First-principles data

Q: What does PBE give for Sc2PCl3 in #123 (on the lattice of Sc2PBr3)?
A: The elastic stiffness coefficient c33 is 97.48 GPa, the elastic stiffness coefficient c44 is 17.18 GPa, the VRH Poisson's ratio is 0.193, the longitudinal acoustic velocity (polycrystalline average) is 5.476 km/s, the speed of sound (shear waves, polycrystal) is 3.378 km/s and the Debye temperature ΘD from the average sound velocity is 376.1 K.

Q: What does PBE+SOC give for Pt in Fm-3m (+2.4% biaxial strain in the (111) plane, other dimensions held)?
A: The Fermi-level density of states is 1.650 states/eV per atom and the mean Fermi velocity ⟨vF⟩ is 3.696 10⁵ m/s.

Task: estimate the r2SCAN result for Al2Ta in #65.
Answer: average DOS within approximately ±0.2 eV of the Fermi level 0.419 states/eV per atom

Task: estimate the PBEsol result for W2LaLiSe8 in #82.
Answer: mean atomic volume 26.3 A^3/atom

Task: estimate the LDA result for MoNb in #65.
Answer: cell length a 3.176 Å, cell parameter along the b axis 4.513 Å, unit-cell edge length c 4.464 Å, crystallographic density Dx 9.804 g/cm^3, average nearest-neighbor distance ⟨dNN⟩ 2.739 Å and shortest Nb nearest-neighbour distance 2.739 Å

Task: estimate the Stillinger-Weber (force field) result for Zn2SeTe in P3m1 (at 8 GPa) (remark: without LO-TO splitting).
Answer: highest optical phonon frequency at Γ 340 cm⁻¹

Q: What does PBE give for TiSnO4 in Pnc2 (-0.8% uniaxial strain along [010])?
A: The cell length a is 5.117 Å, the cell parameter along the b axis is 4.663 Å, the unit-cell edge length c is 5.774 Å, the crystallographic density Dx is 5.558 g/cm^3, the average nearest-neighbor distance ⟨dNN⟩ is 1.927 Å and the shortest O nearest-neighbour distance is 1.854 Å.

Task: estimate the PBE result for MgZnO2 in Cm (Cm order with 54% unlike pairs).
Answer: total energy with respect to the Pmn21-ordered phase -0.474 meV/atom